Computed values

Calculations on the Br_Si defect 2.1 Å beneath the Sc-terminated (010) surface of ScSi (axes c < a < b) with RPBE on rescaled rev-vdW-DF2 geometries (remark: the same calculation in rev-vdW-DF2 missed its lab check on pure metals) yield a substitution energy (Br taken from gaseous HBr minus ½ H2, Si returned to solid Si) of 1.63 eV and a segregation energy (from the like site 5.4 Å deep, negative if this site is favored) of -0.35 eV.
With rev-vdW-DF2, we obtain for substitutional Nb at the Si site 0.6 Å below the Co/Si-terminated CoSi(100) surface (remark: this method missed its lab check on pure metals; the clean slab may be magnetic) a substitution energy (Nb taken from solid Nb, Si returned to solid Si) of 0.84 eV.
Calculations on a single Ru dopant replacing a host atom 5.2 Å under the Rh(110) surface with rev-vdW-DF2 (remark: this method missed its lab check on pure metals) yield a substitution energy (Ru taken from solid Ru, Rh returned to solid Rh) of 0.02 eV.
With BEEF-vdW on rescaled rev-vdW-DF2 geometries, we obtain for one iridium atom incorporated on the nickel sublattice of NiSi at 0.5 Å below the Ni/Si-terminated (111) face (axis convention b < a < c) (remark: the same calculation in rev-vdW-DF2 missed its lab check on pure metals) a substitution energy (Ir taken from solid Ir, Ni returned to ferromagnetic solid Ni) of -0.22 eV and a segregation energy (from the like site 4.0 Å deep, negative if this site is favored) of 0.12 eV.